Calculated properties

At the r²SCAN+rVV10 level, a surface Mg atom (bonded to 5 O, and to O of the adsorbate; 0.1 Å above the adsorbate-free surface's top heavy atom; one of 2 alike) beside reacted HCOOH (split into CHO2 (on Mg) and H (on O)) on bare MgO(100) (coverage 0.71 per nm²) (remark: other products may be lower) shows a min. Mg-O bond distance of 2.02 angstrom, a longest Mg-O bond distance of 2.30 angstrom and a Mg(surface)-O(adsorbate) bond distance of 2.08 angstrom.